DFT results

[DFT (r2SCAN)] ScGeO (P4/nmm): cell parameter a = 3.711 Å, c-axis lattice parameter = 6.809 Å
[DFT (r2SCAN)] CdSn3Te4 (P4/mmm), Cu substituting for Sn (site 1 of 2), 1 in 12 (remark: doubtful: the cells may differ in a second way, such as a distortion that only some of them made, so their differences needn't come from the stated change): cell parameter a = 4.491 Å, c-axis lattice parameter = 12.44 Å, change in average atomic volume = 0.604 %
[DFT (r2SCAN)] Hf5Si3 (P63/mcm), Sc substituting for Hf (15-fold site), 10% Sc: cell parameter a = 7.863 Å, c-axis lattice parameter = 5.510 Å, ⟨dNN⟩ (dopant site, 15-fold coordination) = 3.187 Å, change in average atomic volume = 0.611 %
[DFT (r2SCAN)] tetragonal SrHfO3 (I4/mcm), Cd substituting for Sr, 1 in 8: cell parameter a = 5.732 Å, c-axis lattice parameter = 8.236 Å, change in average atomic volume = -1.058 %
[DFT (r2SCAN)] La2PdNi3As4 (P-4m2): cell parameter a = 4.306 Å, c-axis lattice parameter = 9.523 Å, calculated density = 8.086 g cm⁻³, mean distance to the closest neighbouring atom = 2.581 Å, mean separation ⟨d⟩ between palladium and its 4 closest neighbors = 2.523 Å
[DFT (r2SCAN)] Ti6O (P-31c), Se substituting for O, 1 in 6: cell parameter a = 5.132 Å, c-axis lattice parameter = 9.640 Å, ⟨dNN⟩ (dopant site, 6-fold coordination) = 2.388 Å, change in average atomic volume = 3.185 %
[DFT (r2SCAN)] Pb2SeTe (Pmm2), S_Se, 1/8 substitution: cell parameter a = 4.479 Å, b lattice parameter = 6.356 Å, c-axis lattice parameter = 4.587 Å, ⟨dNN⟩ (dopant site, 6-fold coordination) = 3.161 Å, change in average atomic volume = -0.369 %
[DFT (r2SCAN)] Mg2Ge (P-62m): cell parameter a = 7.076 Å, c-axis lattice parameter = 4.125 Å, calculated density = 3.377 g cm⁻³, mean distance to the closest neighbouring atom = 2.749 Å, smallest interatomic separation = 2.673 Å; vs expt.: Mg2Ge (cubic, Fm-3m): density 3.09 g/cm³